DFT results

Calculations on Cs2Li2CdHgSe4 (C222) with DFT (PBEsol) yield a longitudinal acoustic velocity (polycrystalline average) of 2.857 km/s, a S-wave velocity of the polycrystalline material of 1.653 km/s and an elastic Debye temperature θD of 180.8 K. With DFT (PBEsol), we obtain for CdZn5Se4TeS (P3) a longitudinal acoustic velocity (polycrystalline average) of 4.220 km/s, a S-wave velocity of the polycrystalline material of 2.175 km/s and an elastic Debye temperature θD of 252.9 K. With AM05, we obtain for antiperovskite SnBa₃O (Pm3̄m, #221) a longitudinal acoustic velocity (polycrystalline average) of 3.728 km/s, a S-wave velocity of the polycrystalline material of 2.230 km/s and an elastic Debye temperature θD of 231.2 K. With DFT (PBEsol), we obtain for Ga₂InP₂Sb (Cm, #8) a longitudinal acoustic velocity (polycrystalline average) of 4.823 km/s, a S-wave velocity of the polycrystalline material of 2.739 km/s and an elastic Debye temperature θD of 312.8 K. With DFT (PBEsol), we obtain for Co2Pt5Ni3 (C2/m) a longitudinal acoustic velocity (polycrystalline average) of 4.990 km/s, a S-wave velocity of the polycrystalline material of 2.654 km/s and an elastic Debye temperature θD of 376.4 K. Calculations on Al₆AsSb₅ (C2, #5) with DFT (PBEsol) yield a longitudinal acoustic velocity (polycrystalline average) of 4.814 km/s, a S-wave velocity of the polycrystalline material of 2.696 km/s and an elastic Debye temperature θD of 294.2 K. Calculations on Rb2OsF6 (Fm-3m) with SevenNet-l3i5 (machine-learned potential) yield a longitudinal acoustic velocity (polycrystalline average) of 2.260 km/s, a S-wave velocity of the polycrystalline material of 1.236 km/s and an elastic Debye temperature θD of 154.7 K. With DFT (PBEsol), we obtain for Pt₄Ru₄Mo₄W₃Ta (Immm, #71) a longitudinal acoustic velocity (polycrystalline average) of 5.764 km/s, a S-wave velocity of the polycrystalline material of 3.235 km/s and an elastic Debye temperature θD of 436.9 K.